Simulation summary

| crystal | symmetry | case | functional | remark | result |
|---|---|---|---|---|---|
| Ru | No. 194 | decohesion at a (0001) layer of iridium atoms substituting for ruthenium, Ir areal density 3.95 nm⁻², i.e. 1 per 4 in-plane primitive cells, uncharged cell, interlayer spacing 2.13 Å at the cut | r2SCAN | not checked against measurements | relaxed cleavage energy (sum over both faces) 5.61 J/m^2 |
| tungsten carbide (W2C) | No. 162 | Fe_C, most stable of the symmetry-inequivalent sites | r2SCAN | not checked against measurements | solution energy of Fe relative to bulk Fe and diamond 3.89 eV |
| tungsten carbide (WC) | No. 187 | Rh_C, Δμi ≤ 0 and vacancy E_f ≥ 0 as the only bounds on the rich limits, no limits from other compounds | RPBE on r²SCAN geometries | not checked against measurements | solution energy of Rh under W-rich conditions, relative to bulk Rh 6.85 eV; solution energy of Rh under C-rich conditions, relative to bulk Rh 7.26 eV |
| elementary step SiH2Br2* + * → SiH2Br* + Br* on Mo(321) | - | - | RPBE//rev-vdW-DF2 | not checked against measurements | ΔE_rxn (species adsorbed separately) -3.16 eV |
| Ir atom inserted into amorphous InGaZnO4 | - | averaged over cells with only the lowest-energy site of each counted | PBEsol on r²SCAN geometries | not checked against measurements; a learned potential made the glass; charge or spin leaves the guest in some cells; a charge between them is left out, as it didn't stay on the guest; inside a band | trap level Et − Ev (−1/+3) 1.24 eV |
| F⁻ attack on Si(SiH3)3–H (molecular model of silicon) in water with rupture of the Si–H bond | - | associative attack at 1 molar etchant, with 2 more water molecules included explicitly | ωB97M-V/SMD//B3LYP-D4 | this method missed its lab check | relative Gibbs energy of the pre-reactive complex (25 °C, separated reactants as zero) 25.9 kJ/mol; Gibbs free energy of the first transition state (Si-F bond formation) relative to the separated reactants at 25 °C 50.0 kJ/mol; free energy of the adduct intermediate relative to the isolated reactants at 25 °C 40.1 kJ/mol; Gibbs free energy of TS2 (Si–H bond cleavage with H transfer) relative to the separated reactants at 25 °C 99.8 kJ/mol; ΔG of the product complex vs. separated reactants (25 °C) -7.8 kJ/mol |
| second saddle point on the aqueous HF pathway breaking the W-N bond of WO2(OH)-NHWO2OH, a cluster model of a surface-oxidised nitride of W | - | 3 further explicit waters, etchant at 1 mol/L, a path on which the metal first binds the new group; at this point: W-N breaks and H transfer | ωB97M-V/SMD//B3LYP-D4 | - | WBI of the W–N bond to the leaving group 0.24; IAO partial charge of the central W 2.05 e; net atomic charge of the leaving N from IAO population analysis -0.95 e |
| first intermediate in the aqueous cleavage of the Ti-O bond of Ti(OSiH3)2(OH)-OSiH3 (a cluster model of a silicate of Ti) by F⁻ | - | 3 further explicit waters, etchant at 1 mol/L, a path on which the metal first binds the new group; at this point: with the bond whole and a new group other than water on the metal | ωB97M-V/SMD//B3LYP-D4 | - | WBI of the Ti–O bond to the leaving group 0.77; IAO partial charge of the central Ti 1.49 e; net atomic charge of the leaving O from IAO population analysis -0.92 e; Wiberg bond index of the newly formed Ti–F bond 0.62 |